amorphous InGaZnO4 of low density (5.24 g/cm³), Zn atom (bonded to 5 O; to 4 O without the defect; 2.76 Å from the defect) at an O vacancy (charge +2; the missing O was bonded to 1 In, 1 Ga and 1 Zn; nearest metals In at 1.8 Å, Zn at 2.1 Å, Ga at 2.5 Å, Zn at 2.8 Å and Zn at 3.1 Å) by r2SCAN (remark: such values missed their lab check; a learned potential made the glass; includes a lasting rearrangement of the glass) -> ⁶⁷Zn C_Q 21.2 MHz, asymmetry parameter of the nuclear quadrupole interaction 0.29